DFT results

Ta2Ru3Ge (space group P4/mmm) by r2SCAN => states at Fermi level with spin-orbit coupling 0.63 per eV per atom
HfTa5 (space group Cmmm) by r2SCAN => states at Fermi level with spin-orbit coupling 1.50 per eV per atom, cohesive energy with spin-orbit coupling 7.19 eV/atom
Ba4HfNb9O18 (space group P4/mmm) by r2SCAN => states at Fermi level with spin-orbit coupling 0.14 per eV per atom
TaNb3Ga2B2 (space group P3m1) by r2SCAN => states at Fermi level with spin-orbit coupling 0.24 per eV per atom